Calculated properties

- the gas-phase reaction Sc(Me-amd)3 → Sc(Me-amd)2(CH3) + CH3NCNCH3, Me-amd: N,N'-dimethylacetamidinate: transition-state theory on PBE0-D3(BJ) with Lindemann falloff (remark: the same calculation in ωB97M-V missed its lab check on main-group rates; the saddle lies below the separated products; a bond opens before this saddle, over an unknown barrier) upper bound on the rate constant as log10(k/s⁻¹), 300 °C, 100 Pa N₂ -8.4
- α-quartz SiO₂, Zr_Si-S_O, charge +3, spin 1/2, about C1 symmetry, nucleus: Zr with 6 O at 1.88 to 2.63 Å, part of the defect, 3.82 Å from the atom with the most spin: HSE06 (remark: the isotropic part lacks core polarization) ⁹¹Zr anisotropic hyperfine coupling constant b (A∥ = a + 2b) -0.27 MHz
- Au at the coincidence interface of Cu(111) with Ta-terminated WC-type TaN(0001), most stable interstitial site that displaces no host atom, one solute atom per 0.66 nm², matched at 4:3 surface cells, rotated by 30°, TaN strained by -0.6% and -0.6%: r2SCAN (remark: not checked against measurements; an idealized interface, with no sites tried inside the TaN) ΔE_seg (bulk Cu substitutional reference, negative = exothermic segregation) 1.30 eV
- h-BN, B_N-B_N, at the measured lattice, charge -1, spin 1/2, about Cs symmetry, nucleus: B with 4 B at 1.56 to 1.82 Å, part of the defect and with the most spin, mean of 2 alike: PBEsol on HSE06 geometries ¹¹B Fermi contact term A_iso -5.23 MHz, axial part b of the boron-11 hyperfine tensor (where A∥ = a + 2b) 11.3 MHz, ¹¹B quadrupolar coupling constant CQ -2.63 MHz, N↑ − N↓ in the atom's Voronoi cell 0.170 electrons
- clean C54-TiSi₂(001), F atom (bonded to C, and to Ti of the surface; one of 2 alike) of intact adsorbed CF2, coverage 0.64 per nm²: r2SCAN on r2SCAN+rVV10 geometries (remark: the thin slab distorts; the surface is metastable, as it has a lower form; at best metastable, as a reacted form is lower) atoms-in-molecules (AIM) charge on F in the ground state -0.66 e, Bader charge on F in the core-hole state, including the charge of the hole -0.01 e, ΔN_Bader of the adsorbate (core-hole state minus ground state, overestimates charge transfer) 0.67
- (001) surface of anatase TiO₂, initially bare, after O→S exchange of 5.5 per square nanometre, reaction O(surface) + H2S(g) → S(surface) + H2O(g), 1.28 nm² cell: RPBE//r2SCAN+rVV10 (remark: not checked against measurements; the starting surface has a lower form) mean differential reaction energy over the coverage step from 3.1 per nm² to this coverage 0.18 eV
- ZrSi₂ (space group Cmcm), Be_Zr defect: r2SCAN (remark: not checked against measurements) solution energy of Be relative to bulk Be and bulk Zr 4.33 eV
- BiSbTe₃ (space group P2/m), Pb_Bi defect, an ordered alloy, in the growth that favours it most, with chemical potentials relative to the elements of -0.97 eV for Pb and -0.67 eV for Bi: r2SCAN+rVV10 with HSE06 band edges + a hydrogenic model with r2SCAN's band mass (remark: an unsure finite-size correction; not checked against measurements) defect formation energy at the valence band maximum (q = 0) 0.28 eV